Calculated properties

the aqueous conversion of [Y(C4H5O6)(H2O)6]²⁺ (square antiprismatic, singlet, ligand bound by 1 alcohol OH and 1 carboxyl O, protonated at alcohol O, carboxyl O and coordinated alcohol O) to [Y(C4H5O6)(H2O)8]²⁺ (tricapped trigonal prismatic, singlet, ligand bound by 1 carboxyl O, protonated at alcohol O ×2 and carboxyl O), balanced by liquid water; ligand, in any protonation state: L-tartrate / ωB97M-V/SMD//B3LYP-D4 with 12 explicit outer waters and a learned potential's vibrations (remark: not checked against measurements; unsure by about 10 kJ/mol) / standard Gibbs energy change at 25 °C: 14.0 kJ mol⁻¹
aqueous conversion of [WO2(C2H3O2)2(OH)(H2O)]⁻ (distorted octahedral, singlet, ligand bound by 2 carboxyl O) to [WO3(C2H3O2)(C2H4O2)]⁻ (octahedral, singlet, ligand bound by 3 carboxyl O, protonated at carboxyl O), balanced by liquid water; ligand, in any protonation state: acetate / r2SCAN-D4/SMD//B3LYP-D4 with no outer waters (remark: not checked against measurements) / standard Gibbs energy change at 25 °C: -6.6 kJ mol⁻¹
the aqueous conversion of [Ru(H2PO4)(OH)3(H2O)2] (octahedral, triplet, ligand bound by 1 phosphoryl O, protonated at phosphoryl O ×2) to [Ru(H2PO4)(OH)3(H2O)2] (octahedral, singlet, ligand bound by 1 phosphoryl O, protonated at phosphoryl O ×2), ligand, in any protonation state: phosphate / LC-ωPBE-D3(BJ)/SMD//B3LYP-D4 with no outer waters (remark: not checked against measurements) / standard Gibbs energy change at 25 °C: 40.2 kJ mol⁻¹
aqueous conversion of [Hf(C6H4O2)2(H2O)3] (distorted pentagonal bipyramidal, singlet, ligand bound by 4 phenolic O) to [Hf(C6H4O2)(C6H5O2)(OH)(H2O)2] (pentagonal bipyramidal, singlet, ligand bound by 3 phenolic O and 1 phenolic OH, protonated at coordinated phenolic O), balanced by liquid water; ligand, in any protonation state: catecholate / LC-ωPBE-D3(BJ)/SMD//B3LYP-D4 with no outer waters (remark: not checked against measurements) / standard Gibbs energy change at 25 °C: 0.7 kJ mol⁻¹
the aqueous conversion of [Ce(C6H6O7)(H2O)6]⁺ (capped square antiprismatic, doublet, ligand bound by 1 alcohol OH and 2 carboxyl O, protonated at carboxyl O and coordinated alcohol O) to [Ce(C6H6O7)(H2O)5]⁺ (dodecahedral, doublet, ligand bound by 1 alcohol OH and 2 carboxyl O, protonated at carboxyl O and coordinated alcohol O), balanced by liquid water; ligand, in any protonation state: citrate / r2SCAN-D4/SMD//B3LYP-D4 with no outer waters (remark: not checked against measurements; Ce's f orbital was held fixed, which can move it by several kJ/mol) / standard Gibbs energy change at 25 °C: -0.9 kJ mol⁻¹
aqueous conversion of [Te(H3SiO4)(OH)3] (seesaw, singlet, ligand bound by 1 O, protonated at O ×3) to [TeO(H3SiO4)(OH)] (trigonal pyramidal, singlet, ligand bound by 1 O, protonated at O ×3), balanced by liquid water; ligand, in any protonation state: silicate / PBE0-D3(BJ)/SMD//B3LYP-D4 with no outer waters (remark: not checked against measurements) / standard Gibbs energy change at 25 °C: 4.9 kJ mol⁻¹
aqueous conversion of [Sr(C2H7O7P2)(H2O)7]⁺ (capped square antiprismatic, singlet, ligand bound by 2 phosphoryl O, protonated at alcohol O and phosphoryl O ×3) to [Sr(C2H7O7P2)(H2O)4]⁺ (pentagonal bipyramidal, singlet, ligand bound by 1 alcohol OH and 2 phosphoryl O, protonated at coordinated alcohol O and phosphoryl O ×3), balanced by liquid water; ligand, in any protonation state: 1-hydroxyethane-1,1-diphosphonate / PBE0-D3(BJ)/SMD//B3LYP-D4 with no outer waters (remark: not checked against measurements) / standard Gibbs energy change at 25 °C: -21.8 kJ mol⁻¹
aqueous conversion of [Cd(C4H4O6)(OH)(H2O)2]⁻ (distorted octahedral, singlet, ligand bound by 2 alcohol OH and 1 carboxyl O, protonated at coordinated alcohol O ×2) to [Cd(C4H3O6)(H2O)4]⁻ (trigonal prismatic, singlet, ligand bound by 1 alcohol O and 1 carboxyl O, protonated at alcohol O), balanced by liquid water; ligand, in any protonation state: L-tartrate / ωB97M-V/SMD//B3LYP-D4 with no outer waters (remark: not checked against measurements) / standard Gibbs energy change at 25 °C: 6.8 kJ mol⁻¹
the aqueous conversion of [Mn(C2H5O7P2)(OH)(H2O)3]⁻ (octahedral, quintet, ligand bound by 2 phosphoryl O, protonated at alcohol O and phosphoryl O) to [Mn(C2H6O7P2)(OH)2(H2O)2]⁻ (octahedral, quintet, ligand bound by 2 phosphoryl O, protonated at alcohol O and phosphoryl O ×2), balanced by liquid water; ligand, in any protonation state: 1-hydroxyethane-1,1-diphosphonate / ωB97M-V/SMD//B3LYP-D4 with no outer waters (remark: not checked against measurements) / standard Gibbs energy change at 25 °C: -1.1 kJ mol⁻¹
aqueous conversion of [TiO(C2H4NO2)2(OH)2]²⁻ (octahedral, singlet, ligand bound by 2 amine N and 1 carboxyl O) to [TiO(C2H4NO2)2(OH)2]²⁻ (octahedral, singlet, ligand bound by 1 amine N and 2 carboxyl O), ligand, in any protonation state: glycinate / ωB97M-V/SMD//B3LYP-D4 with 12 explicit outer waters and a learned potential's vibrations (remark: not checked against measurements; unsure by about 10 kJ/mol) / standard Gibbs energy change at 25 °C: 6.0 kJ mol⁻¹
aqueous conversion of [RuO2(C2O4)(H2O)] (trigonal bipyramidal, triplet, ligand bound by 2 carboxyl O) to [RuO(C2O4)(OH)2(H2O)] (octahedral, singlet, ligand bound by 2 carboxyl O), balanced by liquid water; ligand, in any protonation state: oxalate / r2SCAN-D4/SMD//B3LYP-D4 with no outer waters (remark: not checked against measurements) / standard Gibbs energy change at 25 °C: -5.7 kJ mol⁻¹
the aqueous conversion of [Ti(C3H2O4)(H2O)4]⁺ (octahedral, doublet, ligand bound by 2 carboxyl O) to [Ti(C3H3O4)(OH)(H2O)3]⁺ (octahedral, doublet, ligand bound by 2 carboxyl O, protonated at carboxyl O), balanced by liquid water; ligand, in any protonation state: malonate / ωB97M-V/SMD//B3LYP-D4 with no outer waters (remark: not checked against measurements) / standard Gibbs energy change at 25 °C: 12.4 kJ mol⁻¹
the aqueous conversion of [Ca(NH2OH)(OH)(H2O)6]⁺ (dodecahedral, singlet, ligand bound by 1 amine N, protonated at O on N) to [Ca(NH2O)(H2O)6]⁺ (capped trigonal prismatic, singlet, ligand bound by 1 O on N), balanced by liquid water; ligand, in any protonation state: hydroxylamine / PBE0-D3(BJ)/SMD//B3LYP-D4 with no outer waters (remark: not checked against measurements) / standard Gibbs energy change at 25 °C: -7.0 kJ mol⁻¹
aqueous conversion of [La(C6H5O7)(OH)(H2O)5]⁻ (square antiprismatic, singlet, ligand bound by 2 carboxyl O, protonated at alcohol O) to [La(C6H5O7)(OH)(H2O)4]⁻ (dodecahedral, singlet, ligand bound by 1 alcohol OH and 2 carboxyl O, protonated at coordinated alcohol O), balanced by liquid water; ligand, in any protonation state: citrate / LC-ωPBE-D3(BJ)/SMD//B3LYP-D4 with no outer waters (remark: not checked against measurements) / standard Gibbs energy change at 25 °C: -15.1 kJ mol⁻¹
aqueous conversion of [TeOF(OH)2]⁻ (seesaw, singlet) to [TeO2F]⁻ (trigonal pyramidal, singlet), balanced by liquid water / ωB97M-V/SMD//B3LYP-D4 with no outer waters (remark: not checked against measurements) / standard Gibbs energy change at 25 °C: 11.9 kJ mol⁻¹
aqueous conversion of [Cu(C4H2O4)(H2O)2]⁻ (T-shaped, singlet, ligand bound by 1 carboxyl O) to [Cu(C4H2O4)(H2O)]⁻ (T-shaped, singlet, ligand bound by 2 carboxyl O), balanced by liquid water; ligand, in any protonation state: maleate / ωB97M-V/SMD//B3LYP-D4 with no outer waters (remark: not checked against measurements) / standard Gibbs energy change at 25 °C: -5.6 kJ mol⁻¹
aqueous conversion of [Ti(C6H4O2)2(OH)2]²⁻ (distorted octahedral, singlet, ligand bound by 4 phenolic O) to [TiO(C6H4O2)2]²⁻ (square pyramidal, singlet, ligand bound by 4 phenolic O), balanced by liquid water; ligand, in any protonation state: catecholate / ωB97M-V/SMD//B3LYP-D4 with no outer waters (remark: not checked against measurements) / standard Gibbs energy change at 25 °C: 11.1 kJ mol⁻¹
aqueous conversion of [Mn(C2H7NO)2(H2O)2]²⁺ (distorted octahedral, sextet, ligand bound by 2 alcohol OH and 2 amine N, protonated at coordinated alcohol O ×2) to [Mn(C2H7NO)2(H2O)3]²⁺ (octahedral, sextet, ligand bound by 1 alcohol OH and 2 amine N, protonated at alcohol O and coordinated alcohol O), balanced by liquid water; ligand, in any protonation state: ethanolamine / PBE0-D3(BJ)/SMD//B3LYP-D4 with no outer waters (remark: not checked against measurements) / standard Gibbs energy change at 25 °C: 14.2 kJ mol⁻¹
aqueous conversion of [Ti(C2H3O2)2(OH)3]⁻ (distorted octahedral, singlet, ligand bound by 3 carboxyl O) to [TiO(C2H3O2)2(OH)(H2O)2]⁻ (octahedral, singlet, ligand bound by 2 carboxyl O), balanced by liquid water; ligand, in any protonation state: acetate / ωB97M-V/SMD//B3LYP-D4 with no outer waters (remark: not checked against measurements) / standard Gibbs energy change at 25 °C: 15.3 kJ mol⁻¹
aqueous conversion of [Ru(H2PO4)2(OH)(H2O)3] (octahedral, doublet, ligand bound by 2 phosphoryl O, protonated at phosphoryl O ×4) to [Ru(HPO4)(H2PO4)(H2O)3] (octahedral, doublet, ligand bound by 3 phosphoryl O, protonated at phosphoryl O ×3), balanced by liquid water; ligand, in any protonation state: phosphate / PBE0-D3(BJ)/SMD//B3LYP-D4 with no outer waters (remark: not checked against measurements) / standard Gibbs energy change at 25 °C: 14.8 kJ mol⁻¹
aqueous conversion of [Zn(C6H6NO6)(H2O)2]⁻ (distorted octahedral, singlet, ligand bound by 1 amine N and 3 carboxyl O) to [Zn(C6H6NO6)(H2O)3]⁻ (octahedral, singlet, ligand bound by 1 amine N and 2 carboxyl O), balanced by liquid water; ligand, in any protonation state: nitrilotriacetate / r2SCAN-D4/SMD//B3LYP-D4 with no outer waters (remark: not checked against measurements) / standard Gibbs energy change at 25 °C: 19.6 kJ mol⁻¹
aqueous conversion of [Cu(C6H5N3)2(H2O)4]²⁺ (octahedral, doublet, ligand bound by 2 ring N, protonated at ring N ×2) to [Cu(C6H5N3)2(H2O)3]²⁺ (square pyramidal, doublet, ligand bound by 2 ring N, protonated at ring N ×2), balanced by liquid water; ligand, in any protonation state: benzotriazole / ωB97M-V/SMD//B3LYP-D4 with no outer waters (remark: not checked against measurements) / standard Gibbs energy change at 25 °C: 2.4 kJ mol⁻¹
aqueous conversion of [Hf(C4H6NO4)(OH)3(H2O)2] (distorted octahedral, singlet, ligand bound by 1 carboxyl O, protonated at amine N) to [Hf(C4H6NO4)(OH)3(H2O)] (octahedral, singlet, ligand bound by 2 carboxyl O, protonated at amine N), balanced by liquid water; ligand, in any protonation state: L-aspartate / PBE0-D3(BJ)/SMD//B3LYP-D4 with no outer waters (remark: not checked against measurements) / standard Gibbs energy change at 25 °C: 8.6 kJ mol⁻¹
aqueous conversion of [Ag(C2HO4)(H2O)2] (distorted T-shaped, singlet, ligand bound by 1 carboxyl O, protonated at carboxyl O) to [Ag(C2HO4)(H2O)] (T-shaped, singlet, ligand bound by 2 carboxyl O, protonated at carboxyl O), balanced by liquid water; ligand, in any protonation state: oxalate / ωB97M-V/SMD//B3LYP-D4 with no outer waters (remark: not checked against measurements) / standard Gibbs energy change at 25 °C: -4.9 kJ mol⁻¹